First-principles data

optB88-vdW//rev-vdW-DF2 predicts that the reaction MoOF2* → MoF2* + O* on Mo(321) (remark: this method puts whole depositions too far uphill) has a reaction energy at infinite separation of the adsorbed species of -0.17 eV.
optB88-vdW//r²SCAN+rVV10 gives the reaction O-H* + MoCl5 → O-MoCl4* + HCl at a full inhibitor layer of butanethiol (bound by BuSH + OH* → C4H9S* + H2O; 3.0 per nm²) on hydroxylated monoclinic ZrO2(-111), with 4.5 bridging OH per nm² (1.33 nm² cell) (remark: not checked against measurements) an E(separated products) − E(separated reactants) of -1.03 eV.
r²SCAN+rVV10 gives the reaction O-H* + PCl3 → O-PCl2* + HCl on methylated a-SiO2 (SiOCH model) with 2.8 Si-CH3 and 1.4 OH per nm² (A = 1.45 nm² per cell) (remark: not checked against measurements; one patch of a glass that a learned potential made; the slab may have a lower form) an adsorbed-product state energy with respect to the isolated reactants of -0.54 eV, an E(separated products) − E(separated reactants) of -0.27 eV and a reaction energy for desorption of the gaseous product of 0.28 eV.
r²SCAN+rVV10//rev-vdW-DF2 predicts that the reaction Ru(CH3C(CH2)C(CH2)CH2)* → Ru* + CH3C(CH2)C(CH2)CH2* on Ru(10-15) (remark: this method puts whole depositions too far uphill) has a reaction energy at infinite separation of the adsorbed species of 0.20 eV.